Computed values

Q: What does r²SCAN give for the point defect Pb_Nb in tetragonal niobium chromium nitride (NbCrN) [P4/nmm] (1-in-8 replacement)?
A: The unit cell dimension a is 3.042 angstrom, the lattice parameter c is 7.394 angstrom, the doped-site bond distance d_avg, averaged over the 5 nearest neighbours is 2.406 angstrom and the atomic volume change ΔΩ/Ω0 is 2.718 %.

Task: estimate the PBEsol result for a neutral Mo vacancy in Zr3MoRh2 [P4/mmm] (24-atom cell).
Answer: DOS within ~0.4 eV of EF 0.776 states/eV per atom

Q: What does HSE06+D3 give for monoclinic Te4O4Se3S [Cm]?
A: The calculated energy gap is 2.2 eV.

Q: What does r²SCAN+D3(BJ) give for monoclinic Hf3Ti2S4Se6 [Cm]?
A: The calculated Eg^dir is 0.400 eV.

Task: estimate the r²SCAN+rVV10 result for the (11-20) facet of trigonal cesium yttrium manganese bromide (CsYMnBr6) [P312] (3.5 Å thin film).
Answer: electron affinity 2.9 eV

Q: What does HSE06 give for the (100) surface of Hf2WSi2 [P4/mbm] (13.2 Å film)?
A: The E_vac − EF is 4.1 eV.

Q: What does SOGGA give for orthorhombic LaFe2PN (100) [Cmcm] (5.6 Å thin film) (remark: doubtful: it includes the strain energy of another functional's geometry)?
A: The surface energy σ is 2.1 J/m².

Task: estimate the r²SCAN result for the (100) surface of CaMn2NP [Cmcm] (5.3 Å film).
Answer: DOS within ~0.2 eV of EF 0.433 states/eV per atom, degree of spin polarisation around EF 25.35 % and maximum spin magnetic moment on a single atom 2.941 Bohr magnetons

Q: What does PET-OMat-S (machine-learned potential) give for the point defect Ga_Fe (site 5 of 7) in orthorhombic intermetallic Fe11Co2Pt2Ni [Pmm2] (1-in-22 replacement)?
A: The ΔE_sub is -0.7 eV.

Task: estimate the HSE12 result for monoclinic niobium telluride (Nb2Te3) [C2/m].
Answer: DOS within ~0.2 eV of EF 0.314 states/eV per atom

Q: What does r²SCAN give for the point defect Ga_Pt in tetragonal intermetallic CrPtPd6 [P4/mmm] (1-in-4 replacement) (remark: doubtful)?
A: The total magnetization of the cell is 9.928 Bohr magnetons.

Q: What does AM05 give for Fe substituting for Ga in chalcopyrite CuGaS2 [I-42d] (1 in 8) (remark: doubtful: the moment doesn't fit the electron count, so bands are partly filled on this k-mesh)?
A: The total magnetization of the cell is 4.84 Bohr magnetons and the maximum spin magnetic moment on a single atom is 3.387 Bohr magnetons.

Q: What does PET-OMAD-S (machine-learned potential) give for Cd substituting for Al in MoSi2-type Au2Al [I4/mmm] (1 in 16)?
A: The ΔE_sub is 0.8 eV.

Q: What does r²SCAN give for tetragonal intermetallic Sc5Pd4Zn [P4/mmm]?
A: The unit cell dimension a is 3.293 angstrom, the lattice parameter c is 16.58 angstrom, the calculated density is 6.612 g/cc, the average distance from each atom to its closest neighbor is 2.848 angstrom and the separation of the closest pair of atoms is 2.835 angstrom.

Task: estimate the HSE12s result for monoclinic intermetallic Au3Ag7 (001) [C2/m] (14.3 Å thin film) (remark: doubtful: it includes the strain energy of another functional's geometry).
Answer: surface energy σ 1.0 J/m²

Task: estimate the PBEsol result for monoclinic Ga2PSb (010) [Cm] (6.1 Å thin film).
Answer: valence band maximum below the vacuum level 5.0 eV

Task: estimate the r²SCAN result for the neutral point defect In_Ga (site 3 of 5) in trigonal InGa5PSb5 [P3m1] (periodic cell with 36 atoms).
Answer: mean outward relaxation of the nearest neighbours around the defect 0.136 angstrom and maximum host-atom displacement Δr_max 0.142 angstrom

Q: What does HSE06 give for the (11-20) facet of rhombohedral rubidium oxide (Rb2O) [R-3m] (6.3 Å thin film) (remark: doubtful: the cells may differ in a second way, such as a distortion that only some of them made, so their differences needn't come from the stated change)?
A: The electron affinity is 1.3 eV.

Task: estimate the PBEsol result for monoclinic cobalt nickel platinum boride (Co2NiPtB4) [Cm] (remark: doubtful: the cell and its end members may not have kept one structure).
Answer: E_mix (ref. CoNiB2 and CoPtB2, both C2/m) 12.35 meV atom⁻¹

Task: estimate the HSE06 result for tetragonal rubidium manganese phosphide (RbMnP) [P4/nmm].
Answer: DOS within ~0.4 eV of EF 0.424 states/eV per atom and degree of spin polarisation around EF 21.39 %

Task: estimate the LDA result for the (11-20) facet of rhombohedral cesium rubidium oxide (CsRbO) [R3m] (6.2 Å thin film) (remark: doubtful: it includes the strain energy of another functional's geometry).
Answer: surface energy σ 0.3 J/m²

Task: estimate the BLYP result for Mg7TiH16 [Fm-3m].
Answer: DOS within ~0.4 eV of EF 0.115 states/eV per atom and maximum spin magnetic moment on a single atom 1.196 Bohr magnetons

Task: estimate the rigid-ion Morse (force field) result for the (101) facet of tetragonal barium strontium scandium oxide (BaSr2Sc2O6) [I4/mmm] (12.0 Å thin film).
Answer: surface energy σ 0.7 J/m²

Task: estimate the r²SCAN result for the point defect Cu_Ni in tetragonal Fe2IrCo2NiGa2 [P-4m2] (1-in-4 replacement).
Answer: DOS within ~0.4 eV of EF 0.427 states/eV per atom, degree of spin polarisation around EF -27.71 % and maximum spin magnetic moment on a single atom 3.114 Bohr magnetons